Computed values

## BiKTe2 [R-3m]
hybrid DFT (HSE06) results
computed band gap: 1.65 eV

## Ba2HfO4 [I4/mmm]
the study of doping limits (r²SCAN, against HSE06's band edges) results
p-type doping limit above the valence-band top: 0.74 eV
n-type doping limit below the conduction-band bottom: -0.25 eV

## Re2SnO8 [P-3m1]
DFT (r2SCAN) results
net moment: 0.00 μB per atom

## La2Sn2O7 [Fd-3m], ion: O, by: vacancy, directions: 1
r²SCAN (on a learned potential's structures, which DFT didn't relax again where its forces were small, with any size correction from that potential's own relaxations) results
migration barrier for O by vacancies along the easiest path: 0.733 eV

## TiCd4Ag8Si3Te8Se8 [C2]
r²SCAN+rVV10 results
shear modulus: 12 GPa
Young's modulus: 33 GPa

## FeMnSi [Pnma]
DFT (r2SCAN) results
computed band gap: 0.00 eV

## Ga10Sn2O19 [Cmc21]
hybrid DFT (HSE06) results
computed least direct gap: 2.86 eV
computed band gap with spin-orbit coupling: 2.86 eV
density: 5.14 g/cm³
energy above competing phases: 81 meV/atom

## Ta2SrKO6 (102) [P4/mmm]
r²SCAN+rVV10 results
surface energy: 1.58 J/m²

## Y6B [R-3], NSP calculation
DFT (r2SCAN) results
volume: 30.8 Å³ per atom

## TeSe4 [Cc], (001) surface
r²SCAN+rVV10 results
remark: may be polar
surface energy: 0.26 J/m²

## Mo3Zn2Rb2O12 [P2_1/c]
r²SCAN+U results
shear modulus: 18 GPa
Young's modulus: 47 GPa

## platinum digermanide (PtGe2) [Fm-3m], (211) facet
DFT (r2SCAN) results
work function: 4.57 eV

## AlKTe2 [C2/c]
DD-RSH-CAM with spin-orbit coupling results
computed excess of the least direct gap over the band gap by DD-RSH-CAM: 0.00 eV

## MoTa4C4 [I4/m]
DFT (r2SCAN) results
density: 13.46 g/cm³
energy above competing phases: -11 meV/atom
cohesive energy: 8.13 eV/atom
states at Fermi level: 0.24 per eV per atom

## Ni5Fe4 (211) [I4/mmm]
DFT (r2SCAN) results
surface energy: 2.48 J/m²

## tungsten tetraboride (WB4) [P6_3/mmc], (20-21) facet
r²SCAN+rVV10 results
surface energy: 3.36 J/m²

## alpha-germanium(II) telluride (11-20)
r²SCAN+D4 results
surface energy: 0.47 J/m²

## titanium(IV) carbonate (Ti(CO3)2) [P2_1/c], (10-2) facet
r²SCAN+rVV10 results
surface energy: 0.78 J/m²

## CuIr2Ca2 [C2/c], neutral calcium-site vacancy, under calcium-rich conditions
DFT (r2SCAN) results
defect formation energy: 2.77 eV

## Gd2Ni7 [R-3m], (01-12) surface
DFT (r2SCAN) results
surface energy: 1.86 J/m²

## GeAs2Se4 [R-3m], arsenic-site indium
the study of a defect (r²SCAN+rVV10, against HSE06's band edges) results
defect's formation energy in mid-gap, under the growth that favours it: -0.12 eV
defect's formation energy in mid-gap on its cheapest site, under the growth that favours it: -0.12 eV

## CdTlLiSe3 [Cm]
r²SCAN+rVV10 results
computed band gap: 0.94 eV

## pentaniobium trisilicide (Nb5Si3) [I4/mcm], (102) facet
DFT (r2SCAN) results
surface energy: 2.55 J/m²

## SnGeSi2 [I-42d]
DFT (r2SCAN) results
bulk modulus: 73 GPa